Compound  Space group  System  Theory  Remark  Result
methylated amorphous SiO2 (a model of SiOCH), with 2.8 Si-CH3 and 1.4 OH per nm²  -  reaction OH* + MeSO3H → O3SMe* + H2O (MeSO3H = methanesulfonic acid), 1.45 nm² cell, gas at 10 Pa  transition-state theory on HSE06-D3(BJ)//r2SCAN+rVV10  not checked against measurements; one patch of a glass that a learned potential made; the slab may have a lower form  Arrhenius activation energy of desorption of the gaseous product (250 °C) 0.28 eV; log10 of the rate constant of desorption of the gaseous product in s⁻¹ (250 °C) 11.5
amorphous indium gallium zinc oxide with an atomic ratio of In:Ga:Zn = 2:1:2  -  O atom (bonded to 2 In and 1 Zn; to 3 In and 1 Zn without the defect; 2.40 Å from the defect) at an O vacancy holding one H (charge -1; as H on metal; the missing O was bonded to 3 In and 1 Ga; nearest metals Ga at 1.6 Å, In at 2.2 Å, In at 2.4 Å, In at 2.5 Å and Ga at 3.4 Å)  r2SCAN meta-GGA  not checked against measurements; a learned potential made the glass; it may ionize in a larger cell; metals trap two of the electrons, and in HSE06 such forms are almost never as stable as charge +1; includes a lasting rearrangement of the glass; without the cell's charged background, about 0.2 eV higher per unit of positive charge; with the core hole its sign may differ  initial-state O 1s binding-energy shift (relative to its element's mean in the defect-free film) -0.78 eV; initial-state O 1s binding-energy shift (relative to the same atom without the defect) -0.70 eV
porous low-k organosilicate glass (SiCOH) with two methyl groups per three Si atoms (simulated as Si$_{27}$C$_{18}$O$_{45}$H$_{54}$)  -  reaction Si-CH3 + H2 → Si-H + CH4 of one molecule with one Si-CH3 bond, minimum encountered when sampling such bonds  rev-vdW-DF2 on r2SCAN+rVV10 geometries  barely checked against measurements; the glass is a bond-switching model; probably about 0.2 eV too low, to judge by coupled cluster on molecules  transition-state energy (relative to the free gas and the empty glass) 2.87 eV
one Ru atom on suspended single-layer 1H-MoS$_2$ containing one Mo vacancy  -  -  HSE06+rVV10 on r2SCAN+rVV10 geometries  the same calculation in r2SCAN+rVV10 missed its lab check  binding energy (at its deepest site, against the free atom, positive if bound) 11.50 eV; energy relative to the free atom (at the transition state for passing through) -5.54 eV; energy relative to an adatom on the pristine sheet (at its deepest site) -9.01 eV; energy relative to an adatom on the pristine sheet (at the transition state for passing through) -3.05 eV
Ga/F co-substituted polar orthorhombic Hf$_{0.5}$Zr$_{0.5}$O$_2$, Ga at 6.25% of the cation sublattice and F at 3.12% of the anion sublattice  -  all stresses relaxed to zero, one SQS model Hf$_{15}$Zr$_{15}$Ga$_2$O$_{62}$F$_2$, homogeneous (not domain-wall) switching with polar and spacer layers swapped  r2SCAN+rVV10  this method missed its lab check; another path to the same state is lower; real films switch at far lower fields  intrinsic coercive field from the path's steepest slope (forward) 14.7 MV/cm; intrinsic coercive field from the path's steepest slope (backward) 10.1 MV/cm
AlCu$_3$  Pmmn, No. 59  free-standing (100) slab, 0.21 nm thick,, at 300 K with current in the [001] direction, thickness of 1 atomic layer, axes chosen so that b is longer than a  PBEsol on rescaled r2SCAN geometries  not checked against measurements  ballistic conductance per width (Fermi level shifted by -0.2 eV) 3.84 G₀/nm; ballistic conductance per width (Fermi level shifted by -0.1 eV) 4.01 G₀/nm; ballistic conductance per width (Fermi level shifted by +0.1 eV) 4.30 G₀/nm; ballistic conductance per width (Fermi level shifted by +0.2 eV) 4.36 G₀/nm
free-standing (100) slab of monoclinic (P21/c) Hf$_{0.5}$Zr$_{0.5}$O$_2$ with 6 cation layers  -  Hf and Zr planes interleaved one by one, +3% applied biaxial strain, both faces bare  HSE06 on r2SCAN+rVV10 geometries  this method missed its lab check; the k-mesh can miss a band edge  ionisation energy (from the bulk band edge, mean of both faces) 8.56 eV
non-crystalline SrTiO$_3$  -  reaction Sr-O + H2O → Sr-OH + H-O of one molecule with one Sr-O bond, at a representative 2.59 Å Sr–O bond, with the attacked Sr coordinated by 7 O, and the leaving O by 1 Ti and 3 Sr at 106°, 110° and 118° to that bond  r2SCAN+rVV10  a learned potential made the glass  calculated gap of the cell at Γ (before the molecule comes) 3.48 eV; calculated gap of the cell at Γ (with the molecule beside it, before it reacts) 3.45 eV
clean monoclinic HfO$_2$(001)  -  ordered monolayer of the carboxylic acid C7H6O2 (R-COOH → RCOO* + H*, R = phenyl, H* on a surface anion), surface density 3.79 molecules per nm², 2 in each cell  BEEF-vdW on rev-vdW-DF2 geometries  this kind of calculation missed its lab check; such changes were mostly too negative; includes a rearrangement of the surface  change in work function on coating (the step in the vacuum level, with no band bending) -2.23 eV
gas-phase reaction VO(NMe2)3 → V(O)H(NMe2)2 + MeN=CH2  -  -  r2SCAN-D4//PBE0-D3(BJ)  not checked against measurements  reaction enthalpy at 298 K 186.2 kJ/mol
oxygen interstitial defect in a-In-Ga-O, In/Ga = 1/1  -  at a site where it rests at charge 0 as a peroxide ion, with O bonded to Ga at 1.95 Å, and O bonded to Ga at 1.92 Å, Ga at 1.96 Å  HISS  a learned potential made the glass; not checked against measurements, and a related check on crystals missed; a single hole may be bound too weakly; one site in one model  effective correlation energy U -0.14 eV
diamond cubic Si  Fd$\bar{3}$m, No. 227  C–H defect pair ($\mathrm{C_{i}}$–$\mathrm{H_{i}}$), charge +1, Cs symmetry, local vibrational mode: the 2nd highest of 7, a bend or wag of H across its bond to C  HSE06 at r2SCAN's lattice  -  harmonic wavenumber (64-site cell, one k-point) 1083 cm-1
the gas-phase abstraction Ru(dmbd)(CO)3 + CH3 → Ru(CH3C(CH2)C(CH2)CH2)(CO)3 + CH4  -  dmbd: 2,3-dimethylbutadiene  ωB97M-V//ωB97X-D3(BJ)  -  Eckart tunneling factor at the highest transition state (100 °C) 12; Eckart tunneling factor at the highest transition state (200 °C) 4.2; Eckart tunneling factor at the highest transition state (300 °C) 2.6; Eckart tunneling factor at the highest transition state (400 °C) 2
lone Mn atom on free-standing graphene with a single C vacancy, strained by +4% biaxially  -  relaxed adsorbed position, 71 atoms per periodic cell of the sheet  r2SCAN+rVV10  -  work function (on the atom's side) 4.23 eV
Ge–Si bond cleavage in GeH$_2$(SiH$_3$)-SiH$_3$ (a cluster model of SiGe) by OH⁻ in aqueous solution  -  microsolvated by 3 additional H2O, c(etchant) = 1 mol/L, direct path without an adduct  PBE0-D3(BJ)/SMD//B3LYP-D4  this method missed its lab check; the change with temperature is unreliable; ωB97M-V's barriers for Ge and SiGe are far above those from measured etch rates  log10 of the Eyring rate per bond in s⁻¹ (80 °C, 1 mol/L of etchant) -7.0
bond scission of adsorbed Al(CH$_3$)$_3$I that gives Al(CH$_3$)$_2$I* and CH$_3$* on the Al-terminated (110) surface of Al$_3$Ta  -  -  harmonic transition-state theory on rev-vdW-DF2  this method missed its lab check on barriers; only an estimate, as no saddle converged  log10 of the forward rate constant in s⁻¹ (200 °C) 7.8; log10 of the forward rate constant in s⁻¹ (300 °C) 8.7; log10 of the forward rate constant in s⁻¹ (400 °C) 9.3; log10 of the backward rate constant in s⁻¹ (300 °C, per site at unit coverages) 3.8
amorphous Si3N4 with 4.3 NH2 and 4.3 NH per nm²  -  reaction [C11H19O2]* + Ru(tmm)(CO)3 → [C11H19O2]Ru(tmm)(CO)2* + CO (Ru(tmm)(CO)3 = tricarbonyl(trimethylenemethane)ruthenium) at a full inhibitor layer of 2,2,6,6-tetramethyl-3,5-heptanedione (enol) (bound by Hthd + NH2* → C11H19O2* + NH3; 1.7 per nm²), less one molecule per cell,, 1.16 nm² cell, gas at 10 Pa  transition-state theory on optB88-vdW//r2SCAN+rVV10  not checked against measurements; an unconfirmed saddle; its edge-sharing tetrahedra may be unusually reactive; one patch of a glass that a learned potential made; the reference layer relaxed to a lower form; the slab has a lower form; with estimated vibrations  log10 of the rate constant of the reaction from the adsorbed state in s⁻¹ (250 °C) -7.0
first intermediate in the aqueous oxidation of the Ge-Si bond of Ge(OSiH3)3-SiH3 (a cluster model of SiGe under its native oxide) by HO2⁻  -  3 further explicit waters, etchant at 1 mol/L, multistep oxidation; at this point: adduct  ωB97M-V/SMD//B3LYP-D4  -  Ge-Si Wiberg bond order (bond to the leaving group) 0.90; intrinsic atomic orbital charge on the central Ge 1.27 e; intrinsic atomic orbital charge on the leaving Si 0.42 e
the second transition state in the aqueous cleavage of the Si-C bond of SiF3-CH3 (a cluster model of a low-k organosilicate) by HF2⁻  -  1 further explicit water, etchant at 1 mol/L, associative path; at this point: Si-F forms, Si-C breaks and 2 H transfers  B3LYP-D4/C-PCM  -  Si-C distance (bond to the leaving group) 2.153 Å; magnitude of the imaginary frequency 1153 cm-1; Si-F distance (forming bond) 1.738 Å; angle between the forming bond and the bond to the leaving group 93 degrees
bond scission of adsorbed RuH$_2$(PF$_3$)$_4$ that gives RuH$_2$(PF$_3$)$_3$* and PF$_3$* on the Al-terminated (100) surface of RuAl  -  -  harmonic transition-state theory on RPBE//rev-vdW-DF2  only an estimate, as no saddle converged  log10 of the reaction probability per collision from the gas (300 °C) -9.9
anatase-phase TiO$_2$ in which tin replaces 1 of the titanium atoms in 8 formula units  -  (101) film at -2% biaxial strain, space group Cm, the ideal anatase cell's axes, single domain at 0 K and fixed strain  DFT-LDA  the same calculation in r2SCAN+rVV10 missed its lab check  permittivity between fields of ±1 MV/cm (normal to the film) 52.8; polarization induced by 1 MV/cm (normal to the film, in the stiffer sense) 4.57 μC/cm²; energy density stored at 1 MV/cm (normal to the film, in the stiffer sense) 2.26 J/cm³
rupture of the Si–N linkage upon NH$_2$O⁻ attack on Si(NH$_2$)$_3$–NHSiH$_3$ (a molecular model of silicon nitride) in aqueous media  -  1 M etchant, 3 more waters treated explicitly, associative channel  r2SCAN-D4/SMD//B3LYP-D4  this method missed its lab check; in ωB97M-V/SMD it lies below a neighboring minimum, so is no barrier from that side  Gibbs energy of the third transition state relative to the separated reactants (Si-N breaks, 25 °C) 52.0 kJ/mol
gadolinium–silicon co-doped tetragonal HfO$_2$ (P42/nmc), on 12.5% and 6.25% of cation sites respectively, with 3.12% of O sites vacant as compensation  -  cell and ions relaxed to zero stress, single Hf$_{26}$Gd$_4$Si$_2$O$_{62}$ SQS cell  r2SCAN meta-GGA  the same calculation in r2SCAN+rVV10 missed its lab check; the tetragonal cell is distorted, and is tetragonal only on average  mean static permittivity (at fixed strain) 25.5; lowest principal static permittivity (at fixed strain) 21.6; middle principal static permittivity (at fixed strain) 26.4; highest principal static permittivity (at fixed strain) 28.5
GaN(0001) with a full mixed monolayer on the first-layer Ga atoms (75% NH$_2$, 25% NH$_3$)  -  band of the symmetric N-H stretch of weakly hydrogen-bonded NH2 bonded to Ga (6 modes per cell), 1.0 nm² surface cell  GGA-PBEsol  the slab has an unscreened polarization field  harmonic wavenumber (intensity-weighted mean) 3326 cm-1
amorphous InGaZnO4 of low density (5.24 g/cm³)  -  In atom (bonded to 5 O at 2.05 to 2.30 Å), defect-free, quenched sample 8  LAK on r2SCAN geometries  such values missed their lab check, which had only other elements; a learned potential made the glass  quadrupole coupling C_Q of ¹¹⁵In -75 MHz
Al$_3$Sc  -  A-type step on the (111) surface, L12 structure, unreconstructed, one layer high, from the vicinal (112) surface with terraces 6.7 Å wide, second lowest-energy edge termination in PBEsol at midway chemical potentials, whose least coordinated atom is Al with 7 neighbours, with 0.33 fewer Sc atoms per period than the crystal and its terraces would have  GGA-PBEsol  such dipoles came out smaller than the few measured ones  step dipole moment per period (positive if it lowers the work function) 0.246 D
Ru  P6$_3$/mmc, No. 194  substitutional Ta solute on the Ru site at a coherent (10$\bar{1}$1) twin boundary  r2SCAN meta-GGA  -  Bader charge of Ta (on the tighter site in the fault plane) 1.37 e; distance from Ta to its nearest atom (on the tighter site in the fault plane) 2.552 Å; Bader charge of Ta (far from the fault) 1.40 e; distance from Ta to its nearest atom (far from the fault) 2.677 Å; relaxation volume (far from the fault) 4.2 Å³
B-doped polar orthorhombic Hf$_{0.5}$Zr$_{0.5}$O$_2$ (Pca2₁) with B on 6.25% of cation sites and charge-compensating vacancies on 1.56% of O sites  -  fully relaxed (zero stress), one Hf$_{15}$Zr$_{15}$B$_2$O$_{63}$ SQS realization, single ferroelectric domain, Voigt axes 1 ∥ long lattice vector and 3 ∥ P counted from fluorite  DFT-LDA  not checked against measurements  elastic constant C44 74 GPa; elastic constant C55 65 GPa; elastic constant C66 102 GPa
isolated neutral Mn–Sr atom pair  -  lowest-energy state found, ratio of the interatomic potential to the unscreened nuclear repulsion  scalar-relativistic r2SCAN  not checked against measurements  screening function (2 Å apart) 0.000262; screening function (2.2 Å apart) 0.000164; screening function (2.4 Å apart) 0.000114; screening function (2.6 Å apart) 4.53e-05; screening function (2.8 Å apart) -9.21e-06; screening function (3 Å apart) -3.37e-05
amorphous In-Zn oxide (In:Zn = 1:1)  -  Zn atom (bonded to 4 O; 3.54 Å from the defect) at interstitial H (charge -1; as H on metal; nearest metals In at 1.8 Å, In at 2.0 Å, In at 2.9 Å, In at 2.9 Å and In at 3.0 Å)  r2SCAN meta-GGA  such values missed their lab check; a learned potential made the glass; usually not the lowest form at this charge; the sign means little, as η is near 1  quadrupole coupling C_Q of ⁶⁷Zn 14.7 MHz; field-gradient asymmetry η 0.94
S in place of one Ni atom in the top plane of the ferromagnetic Ni(111) surface  -  -  BEEF-vdW on rescaled rev-vdW-DF2 geometries  the same calculation in rev-vdW-DF2 missed its lab check on pure metals  substitution energy (S taken from gaseous H2S minus H2, Ni returned to ferromagnetic solid Ni) -0.84 eV; segregation energy (from the like site 4.0 Å deep, negative if this site is favored) -1.43 eV
amorphous In-Ga-Zn oxide (In:Ga:Zn = 4:1:1)  -  O vacancy (charge +1; the missing O was bonded to 1 In, 1 Ga and 2 Zn; nearest metals Ga at 1.7 Å, Zn at 2.3 Å, In at 2.4 Å, Zn at 2.5 Å and Zn at 3.3 Å)  HSE06 hybrid DFT  not checked against measurements; a learned potential made the glass; it may ionize in a larger cell  energy relative to the mean of the two neighbouring charge states (positive if this form is never stable) 0.57 eV